First-principles data

* Sc6PtGe2Se3 in C2/m: r²SCAN resistivity × MFP, worst axis 43.9 ×10⁻¹⁶ Ω m², current spin polarisation P -6 %
* NbScBiO6 in P4_2nm: r²SCAN average net Bader charge per Bi atom 2.28 e, average net Bader charge per Sc atom 2.15 e, average net Bader charge per Nb atom 2.88 e, average net Bader charge per O atom -1.22 e